{"compound": "amorphous SiO2 with 4.1×10¹⁴ OH/cm²", "system": "reaction O-H* + HfCp2Cl2 → O-Hf(C5H5)2Cl* + HCl (HfCp2Cl2 = dichlorobis(cyclopentadienyl)hafnium) at a full inhibitor layer of bis(dimethylamino)dimethylsilane (bound by SiMe2(NMe2)2 + H* → SiC4H12N* + C2H7N; 2.1 per nm²), less one molecule per cell,, 10 Pa gas pressure, 1.45 nm² cell", "method": "transition-state theory on rev-vdW-DF2//r2SCAN+rVV10", "remark": "not checked against measurements; one patch of a glass that a learned potential made; the reference layer relaxed to a lower form; the slab has a lower form; with estimated vibrations", "Arrhenius activation energy referenced to the adsorbed state at 250 °C [eV]": 1.22, "common logarithm of the forward reaction rate coefficient (per second, from the adsorbed state) at 250 °C": 0.0, "log10(k_rev/s⁻¹) at 250 °C": 7.7, "log10 of the reaction probability at 250 °C": -11.0}
{"compound": "the reaction AlH3(N(CH3)3)* → AlH3* + N(CH3)3* on Al/Sc-terminated Al3Sc(111) precovered with 10.3 Sc per nm²", "system": "1.16 nm² cell", "method": "harmonic transition-state theory on r2SCAN+rVV10//rev-vdW-DF2", "remark": "the same calculation in rev-vdW-DF2 missed its lab check on clean surfaces' barriers; may include the slab's own magnetism; may be too fast, as any rise to the separated fragments isn't counted; further bonds break past the saddle", "common logarithm of the reaction probability per molecule striking the surface from the gas at 300 °C": 0.0}